At the r2SCAN level, Pt2NiCu9 (Cmmm, No. 65) (biaxial ε∥ = +3%, (001) plane) shows a density of states within about 0.4 eV of the Fermi energy of 0.522 states/eV per atom, an energy relative to the unstrained structure of 6.814 meV atom⁻¹ and an average of the two in-plane principal stresses (tension taken as positive) of 2.900 GPa.

According to r²SCAN+D3(BJ), UB12 (uranium dodecaboride) (Fm-3m, No. 225) has a density of states within about 0.4 eV of the Fermi energy of 0.264 states/eV per atom.

According to HSE06, Sc6Ru3Pt2 (Immm) has a density of states within about 0.4 eV of the Fermi energy of 0.385 states/eV per atom.

According to N12, Fe2PdNi5 (Pbam, No. 55) (biaxial ε∥ = +1%, (001) plane) has a density of states within about 0.4 eV of the Fermi energy of 0.989 states/eV per atom, a degree of spin polarisation around EF of -67.83 % and a highest spin moment of any atom of 2.825 μ_B.